Computed values

## bare tungsten(110), dicarbonyl(methylcyclopentadienyl)(nitrosyl)molybdenum adsorbed, 1.13 nm² cell
RPBE//r2SCAN+rVV10 results
remark: not checked against measurements; the adsorbed molecule has a nearly broken bond
molecular adsorption energy (negative if bound): -3.54 eV

## fully strained (unrelaxed in-plane) epitaxial V layer on Cu(100)
PBEsol results
remark: the same calculation in r2SCAN+rVV10 missed its lab check on wetting; the program warned about an electronic state
binding energy per atom of the first monolayer against free atoms (positive if bound): 5.25 eV

## the reaction cyclo[CH(SiH3)CHCHCHCH]* → cyclo[CH(SiH2)CHCHCHCH]* + H* on Si-terminated tetragonal MoSi2(112)
r2SCAN+rVV10//rev-vdW-DF2 results
remark: the same calculation in rev-vdW-DF2 missed its lab check
activation barrier from the adsorbed reactant: 1.17 eV
energy of the transition state relative to the gas-phase reactant: -0.63 eV

## bare TiN(100) slab, reaction [C2H3O2]* + WF6 → F* + [C2H3O2]WF5* at a full inhibitor layer of acetic acid (bound by AcOH → C2H3O2* + ½ H2; 5.6 per nm²), less one molecule per cell,, 1.78 nm² cell
r2SCAN+rVV10 results
remark: not checked against measurements; from a constrained structure, not a true saddle
transition-state energy (relative to the separated reactants): -0.64 eV
activation barrier (from the adsorbed state): 1.91 eV

## adsorbed CH$_4$ on bare Cu(100), coverage 0.99 per nm², intact
r2SCAN+rVV10 results
net Bader charge on the adsorbate: -0.02 e
work function change on adsorption: -0.14 eV

## Ru(0001)-(2×2) with 0.25 ML of O in hcp sites, Cl atom (bonded to Ti) of intact adsorbed TiCl4, coverage 0.99 per nm²
RPBE ΔSCF on r2SCAN+rVV10 geometries results
remark: its lab check passed, but had no case like this; partly dissociated, with a bond stretched by over 18%; at best metastable, as a reacted form is lower; a bond of the surface opens
core-level Cl 2p3/2 binding energy (from the Fermi level, calibrated to one measured line): 197.85 eV

## w-AlN, substitutional magnesium on the aluminum site ($\mathrm{Mg_{Al}}$), charge -1, atom: Al with 4 N at 1.84 to 1.91 Å, 3.1 Å from the defect
PBEsol ΔSCF on r2SCAN geometries results
remark: such values missed their lab check, which had only other elements
core-level Al 2p binding-energy shift (relative to the perfect crystal): -0.61 eV

## gas-phase dissociative attachment (e + BH$_2$(NCO) → NCO⁻ + BH$_2$)
CCSD(T)//ωB97X-D3(BJ) results
remark: not checked against measurements
thermochemical threshold energy at 0 K: 2.29 eV

## dissociative attachment (e + FeBr → Fe⁻ + Br, gas phase)
r2SCAN-D4//ωB97X-D3(BJ) results
remark: not checked against measurements; includes a large, rough spin-orbit shift; a ground state's spin is unsure
thermochemical threshold energy at 0 K: 2.85 eV

## polar o-HfO$_2$ with 6.25% of the cations replaced by Si, clamped to the polar phase's (111) plane at 0% biaxial strain, in its own lowest orientation, one quasi-random Hf30Si2O64 cell
r²SCAN results
remark: not checked against measurements
energy relative to the polar Pca21 film: 0.0 meV per formula unit

## Al(C$_2$H$_5$)$_3$ on the Al/Ni-terminated (110) surface of NiAl at an initial C$_2$H$_5$ coverage of 3.2 nm⁻², 0.94 nm² cell
optB88-vdW//rev-vdW-DF2 results
remark: the same calculation in rev-vdW-DF2 missed its lab check on clean surfaces
adsorption energy (negative if bound): -1.03 eV
change in adsorption energy from the clean surface (positive if weaker): 0.22 eV

## α-cristobalite SiO$_2$(101) with 4.9 Q3 silanols (single Si-OH) per nm², reaction O-Hf(C5H5)(NMe2)2* + H → O-Hf(C5H5)(NMe2)* + HNMe2 (ligand's removal by a hydrogen atom; following O-H* + HfCp(NMe2)3 → O-Hf(C5H5)(NMe2)2* + HNMe2; the grafted Hf is bonded to one O of the surface), 1.63 nm² cell
transition-state theory on ωB97M-V//r2SCAN+rVV10 results
remark: not checked against measurements
log10 of the rate of crossing the barrier in s⁻¹ (from the gas at 1 Torr, per free site, 100 °C): 5.5
log10 of the rate of crossing the barrier in s⁻¹ (from the gas at 1 Torr, per free site, 200 °C): 5.4
log10 of the rate of crossing the barrier in s⁻¹ (from the gas at 1 Torr, per free site, 300 °C): 5.3
log10 of the rate of crossing the barrier in s⁻¹ (from the gas at 1 Torr, per free site, 400 °C): 5.2